Computed values

V<sub>4</sub>SiCO<sub>8</sub> (space group P-1, no. 2) by r²SCAN+U -> net magnetic moment μ 0.1 μB/atom
NbV2C2 (space group R-3m) by r2SCAN -> V/N 11 Å3/atom
La2Ge2VN5 (space group C2/c) by r2SCAN -> net magnetic moment μ 0.0 μB/atom
FeB<sub>2</sub> (space group Pmmn, no. 59), double counting: fixed, bands: pbesol, kelvin: 600 by PBEsol+DMFT at 600 K with a fixed double counting, paramagnetic -> energy gap from paramagnetic DMFT 0.0 eV, DMFT mass enhancement 1.29, coefficient of the T-linear electronic heat capacity per formula unit in DMFT 2.7 mJ/(mol K²), largest PM-state long-lived site magnetic moment along one axis calculated with DMFT 0.15 μB, max. local √⟨m_z²⟩ (DMFT) 1.69 μB